Calculated properties

| Formula | Case | Functional | Remark | Result |
|---|---|---|---|---|
| β-Si3N4(0001) with 6.0 NH2 and 6.0 NH per nm² | etch step (*N)2(*NH)TiF + HF(g) → (*N)2TiF2···*NH2 (HF adding across the Ti-N back bond (to *NH); Ti in place of the reacting Si atom), 1.50 nm² cell | HSE06-D3(BJ)//r2SCAN+rVV10 with a CCSD(T) cluster correction | not checked against measurements | initial-state adsorption energy Ead (negative for binding) -0.68 eV; product energy relative to the separated reactants -0.84 eV |
| Si(100)(2×1) with two Cl atoms per dimer (one on each Si) | etch step (*Si)2(*SiCl)SiCl + HCl(g) → (*Si)(*SiCl)SiCl2 + *SiH (HCl breaking the Si-Si back bond; doped with P; P in place of a subsurface Si, two bonds from the site), computational cell spanning 1.18 nm² in the surface plane | HSE06-D3(BJ)//r2SCAN+rVV10 | not checked against measurements; a state is metallic, and so sensitive to the k-mesh; its electronic state is in doubt | initial-state adsorption energy Ead (negative for binding) -0.13 eV; reaction energy ΔE at the best site identified (product minus isolated reactants) 0.15 eV |
| clean w-ZnO(10-10) | reaction InMe3 → InMe2* + Me* (dissociative adsorption), cell cross-section 1.34 nm² parallel to the surface | ωB97M-V//r2SCAN+rVV10 | not checked against measurements | pre-reaction adsorption energy, negative when bound -1.85 eV; reaction energy from separated reactants to product -1.99 eV |
| GaN(10-10) slab whose top Ga atoms each carry one NH2 and whose top N atoms each carry one H | reaction N-H* + GaCl3 → N-GaCl2* + HCl (first ligand exchange), calculated in a cell of 0.99 square nanometers | HSE06-D3(BJ)//r2SCAN+rVV10 | not checked against measurements | reactant Ead (negative for exothermic adsorption) -2.54 eV; net energy change from isolated reactants to isolated products -1.13 eV; reaction energy from separated reactants to separated products at the most favorable site found -1.51 eV; energy of the adsorbed products relative to the separated reactants, prior to desorption -2.81 eV; gaseous product desorption energy 1.68 eV |
| α-cristobalite SiO2(101) with 4.9 single silanols per nm² | reaction O-Fe(iPr-amd)* + H2S → O-Fe(SH)* + HiPr-amd (co-reactant's ligand exchange; following O-H* + Fe(iPr-amd)2 → O-Fe(iPr-amd)* + HiPr-amd; the grafted Fe is bonded to one O and one OH of the surface; iPr-amd = N,N'-diisopropylacetamidinato), 1.63 nm² cell | ωB97M-V//r2SCAN+rVV10 | not checked against measurements | pre-reaction adsorption energy, negative when bound -0.55 eV; E(separated products) − E(separated reactants) 0.38 eV; reaction energy at the most stable site found, from separated reactants to separated products 0.26 eV; ΔE_rxn from the separated reactants to the adsorbed products, prior to desorption -1.53 eV; product desorption energy 1.91 eV |
| Ge(111) with one H on each top Ge atom | etch step (*Ge)3GeBr + H2O(g) → (*Ge)2GeBr(OH) + *GeH (H2O breaking the Ge-Ge back bond), simulation cell with a 1.25 nm² cross-section parallel to the surface | RPBE//r2SCAN+rVV10 | not checked against measurements | binding energy of the reactant on the surface before reaction (negative if bound) -0.02 eV; reaction energy relative to the separated reactants 1.37 eV |
| (100) crystal plane of beta-phase ZrF4, as a surface | ligand transfer F* + Al(C2H5)3 → C2H5* + AlF(C2H5)2, which hands C2H5 to a top Zr atom (originally bonded to 6 F), simulation cell with a 1.54 nm² cross-section parallel to the surface | HSE06-D3(BJ)//r2SCAN+rVV10 | not checked against measurements | binding energy of the reactant on the surface before reaction (negative if bound) -0.86 eV; ΔE_rxn (separated reactants → adsorbed products, before desorption) -1.76 eV; ΔEr between separated reactants and separated products, surface in its lowest-lying structure found -0.12 eV |
| chlorine-passivated Si0.5Ge0.5(100)-2×1 surface with a single Cl bonded to every dimer atom | etch step (*Ge)2SiCl2 + H(g) → (*Ge)SiHCl2 + *Ge• (H• breaking the Si-Ge back bond, from the Si side; once the site has reacted with 1 Cl2), before its 2.43 Å bond breaks, one Si at the site has bonded neighbors Cl at 2.03, 2.09 Å and Ge at 2.37, 2.43 Å, simulation cell area 1.22 nm² | HSE06-D3(BJ)//r2SCAN+rVV10 | not checked against measurements; includes the strain of a crowded layer; one random arrangement of the alloy | initial-state adsorption energy Ead (negative for binding) -0.03 eV; product energy relative to the separated reactants -1.61 eV; reaction energy ΔE at the best site identified (product minus isolated reactants) -2.23 eV |
| clean (110) surface of InP | reaction H2S(g) → SH* + H* (dissociative adsorption; SH goes to the In atom and H to the P atom) at two top atoms that face each other across a trough (bare In and bare P), calculated in a cell of 1.47 square nanometers | RPBE//r2SCAN+rVV10 | not checked against measurements | reactant Ead (negative for exothermic adsorption) -0.32 eV; reaction energy ΔE (separated reactants → product) -0.38 eV |
| hydroxylated α-Al2O3(0001) surface bearing 15.3 bridging OH per nm² | reaction O-SiHCl2* + H2O → O-SiHCl(OH)* + HCl (co-reactant's ligand exchange; following O-H* + SiHCl3 → O-SiHCl2* + HCl; the grafted Si is bonded to one O of the surface), calculated in a cell of 1.37 square nanometers | r2SCAN+rVV10 | not checked against measurements | reactant Ead (negative for exothermic adsorption) -0.70 eV; net energy change from isolated reactants to isolated products -0.17 eV; reaction energy from separated reactants to separated products at the most favorable site found -0.30 eV; energy of the adsorbed products relative to the separated reactants, prior to desorption -0.39 eV; gaseous product desorption energy 0.23 eV |
| 4H-SiC(11-20), otherwise H-terminated | reaction H(g) + SiH2Cl* → SiH2* + HCl(g) (abstraction by a radical) at a surface Si atom, neighbouring C site occupied by H, cell area 1.07 nm² | RPBE//r2SCAN+rVV10 | not checked against measurements; the reference surface relaxed to a lower form | pre-reaction adsorption energy, negative when bound 0.02 eV; E(separated products) − E(separated reactants) -0.27 eV |
| clean β-Mo2N(001) | etch step CF4(g) → CF3 (on 3 Mo) + F (on 1 Mo) (CF4 breaking its C-F bond), simulation cell with a 1.44 nm² cross-section parallel to the surface | rev-vdW-DF2//r2SCAN+rVV10 | not checked against measurements; its electronic state is in doubt; r2SCAN+rVV10's magnetism here may be an artefact; the surface is metastable, as it has a lower form | binding energy of the reactant on the surface before reaction (negative if bound) -0.15 eV; reaction energy relative to the separated reactants -2.34 eV |
| fluorinated rutile SnO2(110), with 4.7 terminal F and 4.7 bridging F per nm² | etch step *SnF2 + HCl(g) → *SnF2-Cl + H (on 1 O) (HCl splitting its H-Cl bond), at a site with one Sn that starts bonded to O at 2.02, O at 2.02, O at 2.03, O at 2.03, F at 2.08 and F at 2.08 Å, 1.29 nm² cell | rev-vdW-DF2//r2SCAN+rVV10 | not checked against measurements; may be too low, as electrons may enter the slab's coarsely sampled conduction band; sensitive to the slab's thickness | initial-state adsorption energy Ead (negative for binding) -0.27 eV |
| otherwise H-covered diamond(110) | reaction B(CH3)3(g) → B(CH3)2* + CH3* (dissociative adsorption) at two bonded surface atoms (bare C and bare C), 1.07 nm² cell | rev-vdW-DF2//r2SCAN+rVV10 | not checked against measurements | pre-reaction adsorption energy, negative when bound -0.41 eV; reaction energy from separated reactants to product -0.65 eV |
| (100) LiF surface | ligand transfer F* + In(CH3)3 → CH3* + InF(CH3)2, which hands CH3 to a top Li atom (originally bonded to 5 F), simulation cell with a 1.18 nm² cross-section parallel to the surface | r2SCAN+rVV10 | not checked against measurements | binding energy of the reactant on the surface before reaction (negative if bound) -0.79 eV |
| AlN(10-10) slab whose top Al atoms each carry one NH2 and whose top N atoms each carry one H | reaction N-H* + ZrCl4 → N-ZrCl3* + HCl (first ligand exchange), calculated in a cell of 0.93 square nanometers | rev-vdW-DF2//r2SCAN+rVV10 | not checked against measurements | reactant Ead (negative for exothermic adsorption) -1.81 eV |
| InN(0001) with co-adsorbed H on surrounding sites | reaction GaCH3(g) + NH2* → NH(GaH(CH3))* (insertion in a surface bond) at a surface In atom, 3/4 ML H, with an H-terminated In neighbour, 1.30 nm² supercell | RPBE//r2SCAN+rVV10 | not checked against measurements; its electronic state is in doubt; the path was followed in a higher electronic state; the surface has already gained unpaired spins; the surface rearranged as it relaxed | pre-reaction adsorption energy, negative when bound -1.69 eV |
| hydroxylated (-111) surface of monoclinic ZrO2, bearing 4.5 bridging OH groups per square nanometre | reaction O-H* + Ta(NtBu)(NEt2)3 → O-Ta(NtBu)(NEt2)2* + HNEt2 (first ligand exchange), cell cross-section 1.33 nm² parallel to the surface | rev-vdW-DF2//r2SCAN+rVV10 | not checked against measurements | pre-reaction adsorption energy, negative when bound -1.03 eV; E(separated products) − E(separated reactants) -1.85 eV; reaction energy at the most stable site found, from separated reactants to separated products -2.18 eV; ΔE_rxn from the separated reactants to the adsorbed products, prior to desorption -2.13 eV; product desorption energy 0.28 eV |
| clean InAs(110) surface | etch step PF3(g) → F (on 1 In) + PF2 (on 1 As) (PF3 breaking its P-F bond), computational cell spanning 1.57 nm² in the surface plane | RPBE//r2SCAN+rVV10 | not checked against measurements | initial-state adsorption energy Ead (negative for binding) 0.11 eV; product energy relative to the separated reactants 0.59 eV |
| unpassivated Nb(110) surface | reaction N2H4 → NH2* + NH2* (dissociative adsorption), cell cross-section 1.23 nm² parallel to the surface | rev-vdW-DF2//r2SCAN+rVV10 | not checked against measurements | pre-reaction adsorption energy, negative when bound -1.54 eV; reaction energy from separated reactants to product -4.55 eV |
| clean amorphous InGaZnO4 surface | etch step Br2(g) → Br (on 1 In and 1 Zn) + Br (on 1 O) (Br2 breaking its Br-Br bond), computational cell spanning 1.16 nm² in the surface plane | r2SCAN+rVV10 | not checked against measurements; one patch of a glass that a learned potential made | initial-state adsorption energy Ead (negative for binding) -1.48 eV |
| (111) SrF2 surface | ligand transfer F* + AlCl(CH3)2 → CH3* + AlFCl(CH3), which hands CH3 to a top Sr atom (originally bonded to 7 F), simulation cell with a 1.29 nm² cross-section parallel to the surface | r2SCAN+rVV10 | not checked against measurements | binding energy of the reactant on the surface before reaction (negative if bound) -2.03 eV; energy of reaction between the separated reactants and the separated products 1.19 eV; ΔE_rxn (separated reactants → adsorbed products, before desorption) -1.01 eV; E_des of the gaseous product 2.21 eV |
| amorphous Si2N2O surface with 1.7 NH2/nm², 3.4 OH/nm² and 3.4 NH/nm² | etch step (*NH)2(*O)Si(OH) + H2O(g) → (*NH)(*O)Si(OH)2 + *NH2 (H2O breaking the Si-N back bond, with a neighbouring group of the surface as the proton's relay), fourfold-coordinated Si, initially 1.62/1.66 Å from its O neighbors and 1.70/1.73 Å from its N neighbors, 1.73 Å bond dissociates, 1.18 nm² simulation cell | r2SCAN+rVV10 | not checked against measurements; one patch of a glass that a learned potential made; one site of one small amorphous model; the surface is metastable, as it has a lower form | initial-state adsorption energy Ead (negative for binding) -0.74 eV; reaction energy ΔE at the best site identified (product minus isolated reactants) -1.04 eV |
| amorphous HfO2 with 6.7 F/nm² | ligand transfer F* + BBr3 → Br* + BFBr2, which hands Br to a top Hf atom (originally bonded to 5 F and 1 O), simulation cell with a 1.19 nm² cross-section parallel to the surface | r2SCAN+rVV10 | not checked against measurements; one patch of a glass that a learned potential made; the surface is metastable, as it has a lower form | binding energy of the reactant on the surface before reaction (negative if bound) -1.32 eV; energy of reaction between the separated reactants and the separated products -0.44 eV; ΔE_rxn (separated reactants → adsorbed products, before desorption) -0.65 eV; E_des of the gaseous product 0.20 eV |